Calculated properties

| Crystal | Symmetry | Case | Method | Result |
|---|---|---|---|---|
| Ge4SSe3 | - | gallium dopant on a germanium site (site 3 of 4) in a sheet, substituted fraction x = 1/16 | DFT-HSE06 | ionization energy 4.35 eV |
| NaRhSe2 | R-3m | (11-20) surface, 7.6 Å film | PET-OMat-S (machine-learned potential) | surface energy 0.70 J/m2 |